Simulation summary

reaction Co(iPr-amd)2(g) + 2 SiH4(g) → CoSi2(s) + 2 HiPr-amd(g) + 3 H2(g), HiPr-amd: N,N'-diisopropylacetamidine, iPr-amd: N,N'-diisopropylacetamidinate | ωB97M-V with measured sublimation enthalpies and rev-vdW-DF2's formation energy of the solid (remark: this method missed its lab check) | 298 K reaction enthalpy: -2.95 eV
a shorted capacitor of polar (Pca21) ZrO2 (001) between W(110) electrodes, 8 cation planes thick, bcc W strained to fit the film, abrupt single-domain model, polarization counted from cubic fluorite, with 1/2 O added and 1/2 H added for each outermost cation at its top interface, polarized toward the top interface | PBEsol on r2SCAN+rVV10 geometries (remark: not checked against measurements) | change in electron barrier height at the top interface relative to the stoichiometric interface: -0.53 eV
the reaction Sc(CH3NCH2)(N(CH3)2)* → Sc(N(CH3)2)* + CH3NCH2* on Sc/Si-terminated ScSi(010) (axes c < a < b) | rev-vdW-DF2 (remark: this method puts whole depositions too far uphill) | energy change of the surface reaction, each species adsorbed on its own: 1.66 eV
the gas-phase ligand exchange WH2(O)Cl2 + AlH3 → WH3(O)Cl + AlH2Cl | ωB97X-D3(BJ) | new W–H bond length in the first product: 1.69 angstrom | Mayer bond order (MBO) of the newly formed W–H bond in the first product: 0.95 | net atomic charge of W in the first product by Hirshfeld partitioning: 0.56 e | length of the newly formed Al–Cl bond in the second product: 2.10 angstrom | Al-Cl Mayer BO (bond formed, product 2): 1.18 | q_Hirshfeld(Al) in product 2: 0.52 e
hexagonal TaSi2 (P6_222, No. 180), freestanding NW (wire axis ∥ [2-1-10], D = 1.18 nm), 36 atoms per repeat, as Ta12Si24, 300 K, current along the wire | PBEsol on rescaled r2SCAN geometries (remark: not checked against measurements; partly reconstructed from the ideal cut) | ballistic conductance at -0.2 eV relative to the Fermi level: 3.34 G₀ | ballistic conductance at -0.1 eV relative to the Fermi level: 3.21 G₀ | ballistic conductance at +0.1 eV relative to the Fermi level: 2.61 G₀ | ballistic conductance at +0.2 eV relative to the Fermi level: 2.26 G₀
amorphous HfO2 on amorphous InGaZnO4, O atom (bonded to 3 Hf at 2.06 to 2.12 Å; 3.3 Å from the defect's centre; 1.8 Å into the amorphous HfO2 from the interface) at interstitial O (charge -2; 1.1 Å into the amorphous InGaZnO4 from the interface) in a stack | PBEsol ΔSCF on HSE06 geometries (remark: atoms' shifts narrowly missed their lab check; one small model of the interface; includes a wider rearrangement of the stack; atoms move off their sites) | ΔE_B(O 1s) referenced to the average line position inside the a-HfO2 layer without the defect: -0.37 eV | initial-state contribution to the O 1s core-level shift relative to the mean line position inside defect-free amorphous HfO2: -0.36 eV | final-state contribution to the O 1s core-level shift relative to the mean line inside defect-free amorphous HfO2: -0.01 eV
aqueous cleavage of the Si-Si bond of SiH(OSiH3)(SiH3)-SiH3 (a cluster model of silicon's native oxide) by water (helped by NH3), 3 further explicit waters, etchant at 1 mol/L, associative path | LC-ωPBE-D3(BJ)/SMD//B3LYP-D4 (remark: this method missed its lab check) | relative Gibbs energy of the post-reaction complex (25 °C, separated reactants as zero): -70.6 kJ mol⁻¹
excess Li atom in non-crystalline Ti38B25N37, relaxed from the largest voids, mean over sites | PBEsol on r2SCAN geometries (remark: the same calculation in r2SCAN missed its lab check; a learned potential made the glass; other atoms move most in some hops; single hops understate the barrier to diffusion) | lowest single-hop migration barrier: 1.29 eV | saddle-point energy of the lowest-barrier hop relative to bulk Li: 0.34 eV